When Mo2W2SeTe7 [Pm] is calculated with r2SCAN+D3(BJ), the density of electronic states g(E) within roughly 0.4 eV on either side of the Fermi level is 0.246 states/eV per atom.

When the (010) surface of In2GaPSb2 [Imm2] (13.3 Å film) is calculated with MACE-MPA-0 (machine-learned potential), the surface energy γ is 0.37 J m⁻².

Measurements on Mg (P63/mmc) find a mean surface energy of 0.79 J/m². When the (311) face of face-centered cubic elemental magnesium (film 5.4 angstroms in thickness) is calculated with EAM (force field), the surface energy γ is 0.45 J m⁻².

When a Zn atom occupying a Ga lattice site in GaCu2ScO4 [P-3m1] (1 of 4 replaced) is calculated with r2SCAN, the unit-cell parameter a is 3.109 Å, the lattice parameter c is 11.38 Å, the mean dopant-site bond length (CN = 6) is 2.122 Å and the per-atom volume change ΔV/V0 is 0.856 %.

When a Sb atom occupying a Sn lattice site in ε-SnAg3 [Pmmn] (25% Sb doping) is calculated with PBEsol, the density of electronic states g(E) within roughly 0.4 eV on either side of the Fermi level is 0.252 states/eV per atom.

As measured, Cu (Fm-3m) has a mean surface energy of 1.65 J/m² (solid-vapour). When the (11-20) face of hcp copper [P6_3/mmc] (film 3.8 angstroms in thickness) is calculated with EAM (force field), the surface energy γ is 2.17 J m⁻².

When substitutional Ni in platinum (6.25% Ni doping) is calculated with PBEsol, the density of electronic states g(E) within roughly 0.4 eV on either side of the Fermi level is 1.559 states/eV per atom.

We ran r2SCAN on a neutral Sb vacancy in Ti2Pb4Sb2O13 [Imm2] (calculated in a cell of 42 atoms) and found that its total magnetic moment per cell is 0.960 μB and its maximum local spin moment is 0.524 μB.

When a neutral Ga-on-Au antisite in fluorite-type Ga2Au (24-atom simulation cell, Ga-rich chemical potentials) is calculated with PET-MAD-S 1.6 (machine-learned potential), the E_form is 0.15 eV.

We ran r2SCAN on Au substituting for Cu in CaCuP [P63/mmc] (1 in 8) and found that its substitution energy E_sub is 0.03 eV.

We ran rev-vdW-DF2 on Cu7Co4Si [P-43m] (remark: doubtful: it includes the strain energy of another functional's geometry) and found that its enthalpy of mixing ΔH_mix from the Fm-3m end members CoSi2 and CoCu2 is -26.06 meV per atom.

We ran PBE on the (010) face of IrTaSi [Pnma] (film 3.8 angstroms in thickness) and found that its vacuum work function is 4.69 eV.

When SnSi2O6 [C222] is calculated with SevenNet-0 (machine-learned potential), the average volume per atom is 16.6 Å³ per atom.

When a neutral Si-on-Ge antisite in GeSiN2O [Cc] (30-atom cell, chemical potentials of the pure elements) is calculated with MACE-MPA-0+D3(BJ) (machine-learned potential), the E_form is -2.70 eV.

We ran rigid-ion Morse (force field) on Li2SiGeO5 [Cc] and found that its compression modulus is 66 GPa.

We ran PBEsol on the (100) face of Cu4Co [C2/m] (film 14.6 angstroms in thickness) and found that its net magnetization is 0.29 μ_B/atom.

When the (10-10) surface of dhcp Co [P63/mmc] (4.3 Å film) is calculated with PBE, the density of electronic states g(E) within roughly 0.2 eV on either side of the Fermi level is 1.135 states/eV per atom, the spin polarization near the Fermi level is -72.03 % and the maximum local spin moment is 1.810 μB.

When the (110) face of thortveitite-type scandium pyrosilicate (film 5.1 angstroms in thickness) is calculated with PBEsol, the computed lowest direct band-gap energy E_dir is 3.772 eV.

When the (010) face of AlSc2YN4 [Cm] (film 7.9 angstroms in thickness) is calculated with HSE06, the computed lowest direct band-gap energy E_dir is 1.563 eV.

We ran r2SCAN on ordered WSe1.5Te0.5 [P3m1] and found that its computed largest spacing between adjacent energy levels near the Fermi level is 0.972 eV and its computed gap between the highest occupied and lowest unoccupied levels is 0.972 eV.

We ran PBEsol on the (100) face of FeCeSi [P4/nmm] (film 8.0 angstroms in thickness) and found that its maximum local spin moment is 0.000 μB.

When FeSeS [Pmn2_1] is calculated with PBEsol, the conduction-band effective mass is 1.37 m_0.

We ran PBE on a Ta atom occupying a Sn lattice site (site 2 of 2) in Sn2Ti2S7Se [P3m1] (1 of 6 replaced) (remark: doubtful) and found that its total magnetic moment per cell is 0.000 μB and its maximum local spin moment is 0.000 μB.

We ran PBE on a (001) film of Ag (about 10 Å thick, with Ir for the outermost Ag) and found that its ⟨dNN⟩ is 2.858 Å, its thickness t measured between outermost atomic centres is 8.015 Å and its distance from a substituted site to the nearest host atom in the film is 2.840 Å.